Calculations on a Si dangling bond (backed by three Si) near the interface of HfSiO4 on Si(001) (0.6 Å into the Si from interface 1, the upper (001) face of Si against HfSiO4, total charge -1, reaction: Si-H + H in a bond of the channel → bare Si + H2) with HISS (remark: one path at one site in one model; the bonds that change differ from those named; an end point may not be fully relaxed; the same calculation in HSE06 missed its lab check) yield an energy of the initial state relative to the neutral dangling bond alone, H2 in the gas and an electron at the conduction edge of Si of -0.07 eV, an energy of the transition state relative to the neutral dangling bond alone, H2 in the gas and an electron at the conduction edge of Si of 1.06 eV and an energy of the final state relative to the neutral dangling bond alone, H2 in the gas and an electron at the conduction edge of Si of 0.00 eV.